1. orthorhombic bismuth tantalum telluride (BiTaTe4) (Pmn21, No. 31), biaxial ε_∥ = -0.8%, (001) plane: PBE+D3(BJ) a-axis length 3.823 Å, cell length b 7.406 Å, cell parameter along the c axis 12.81 Å, density 8.242 g/cm^3, average nearest-neighbour interatomic distance 2.820 Å, shortest Te–neighbor distance in the first coordination shell 2.710 Å
2. orthorhombic barium tin hafnium oxide (BaSnHf2O6) (Amm2, No. 38): DFT-PBE a-axis length 8.362 Å, cell length b 5.913 Å, cell parameter along the c axis 6.006 Å, density 7.930 g/cm^3, average nearest-neighbour interatomic distance 2.156 Å, shortest Ba–neighbor distance in the first coordination shell 2.862 Å
3. orthorhombic WGeSi (Cmcm, No. 63), under uniaxial strain of +1.6% in the [100] direction: DFT (LDA) a-axis length 4.661 Å, cell length b 7.943 Å, cell parameter along the c axis 4.576 Å, density 11.16 g/cm^3, average nearest-neighbour interatomic distance 2.610 Å, shortest W–neighbor distance in the first coordination shell 2.615 Å
4. hexagonal Ge3Si (P63mc, No. 186): DFT-PBE a-axis length 4.006 Å, cell parameter along the c axis 13.13 Å, density 4.477 g/cm^3, average nearest-neighbour interatomic distance 2.436 Å